CaLa₂Zn in No. 71 by HSE → near-Fermi-level density of states (DOS, window half-width ≈ 0.4 eV) 0.764 states/eV per atom
MgZrPtAg in No. 216 by BEEF-vdW → near-Fermi-level density of states (DOS, window half-width ≈ 0.4 eV) 0.663 states/eV per atom
Li₂ZnSiS₄ in No. 82, (100)-oriented surface, t_film = 13.8 Å by r²SCAN → VBM depth below vacuum 6.54 eV
VWRu₆ in No. 187, neutral vanadium on the ruthenium site (site 1 of 2), 24-atom simulation cell by GGA-PBEsol → near-Fermi-level density of states (DOS, window half-width ≈ 0.4 eV) 1.054 states/eV per atom